DFT-r2SCAN predicts that the recoil ejection of SiF from the surface of Si(100)-(2×1), with one Cl on each dimer atom, then modified (Cl replaced by F: 5.1 per nm²) (kick along the outward normal to the group SiF as a whole, which has 3 Si-Si bonds to the surface and whose Si lies 1.93 Å below the highest atom, 1.18 nm² cell at 0 K) (remark: Bader's method divides the host's own bonds unreliably) has a Bader charge of the kicked Si (before the kick) of 0.82 e and a mean Bader charge of the Si bonded to it (before the kick) of 0.31 e.